Q: What does rev-vdW-DF2 give for KSb4I12Br7Cl24 (P1)?
A: The magnetic moment is 0.0 μ_B/atom.

Q: What does r²SCAN give for Zn10InGa3O16 (P2/m)?
A: The magnetic moment is 0.0 μ_B/atom.

Q: What does r2SCAN+rVV10 give for Zr3TeSe (I4mm)?
A: The magnetic moment is 0.0 μ_B/atom.

Q: What does GGA-PBEsol give for Al2La2B9 (I4/mmm)?
A: The magnetic moment is 0.0 μ_B/atom.

Task: estimate the r²SCAN result for Cs3SbO4 (Pnma).
Answer: magnetic moment 0.0 μ_B/atom

Task: estimate the r²SCAN result for Ta4Cu3O12 (R3c) (remark: the magnetic order is undecided).
Answer: magnetic moment 0.1 μ_B/atom

Task: estimate the r2SCAN+U result for CuH2S2O8 (P21/c) (remark: the magnetic order is undecided).
Answer: magnetic moment 0.1 μ_B/atom

Q: What does r2SCAN+rVV10 give for In2SeS (Pmn21)?
A: The magnetic moment is 0.0 μ_B/atom.

Task: estimate the GGA-PBEsol result for Al4AgBaSi2 (R-3m).
Answer: magnetic moment 0.0 μ_B/atom

Q: What does r2SCAN+U+rVV10 give for CuTaO3 (R-3)?
A: The magnetic moment is 0.0 μ_B/atom.

Q: What does r2SCANh give for Ca2TiSn(SO4)6 (R3)?
A: The magnetic moment is 0.0 μ_B/atom.

Q: What does HSE give for AlAgCs2F6 (Fm-3m)?
A: The magnetic moment is 0.0 μ_B/atom.